DFT results

Calculations on Re at the Σ3 (111)[1-10] symmetric tilt grain boundary in bcc Mo (one solute atom per 0.69 nm²) with r2SCAN meta-GGA (remark: only its sign was checked against measurements) yield a change in ideal work of separation per segregant atom, Rice-Wang thermodynamic model, segregant at its most favourable site on either fracture surface (negative if embrittling) of 0.21 eV and a W_sep(segregated) − W_sep(clean), solute at the lowest-energy site on either fracture surface of 0.05 J/m^2. With r2SCAN meta-GGA, we obtain for nitrogen in fcc copper at the (111)/(-1-15)[1-10] asymmetric tilt boundary (Σ = 9) (1 solute atom per 1.00 nm²) (remark: only its sign was checked against measurements) a Rice-Wang strengthening energy per solute atom (positive = strengthening, negative = embrittling), solute left at its as-cleaved site of -0.16 eV and a change in work of separation per unit area (solute left in its as-cleaved position) of -0.03 J/m^2. With DFT (PBEsol), we obtain for Mn impurity at the Σ7 (21-30)[0001] symmetric tilt grain boundary in hexagonal close-packed Ru (1 solute atom per 0.61 nm²) (remark: only its sign in r2SCAN was checked against measurements; the host has moments that may be an artifact) a change in ideal work of separation per segregant atom, Rice-Wang thermodynamic model, segregant at its most favourable site on either fracture surface (negative if embrittling) of -0.55 eV. With DFT (PBEsol), we obtain for sigma-5 (210)[001] symmetric tilt grain boundary in fcc Rh with Mo impurity (1 solute atom per 0.81 nm²) (remark: only its sign in r2SCAN was checked against measurements) a change in ideal work of separation per segregant atom, Rice-Wang thermodynamic model, segregant at its most favourable site on either fracture surface (negative if embrittling) of -0.17 eV.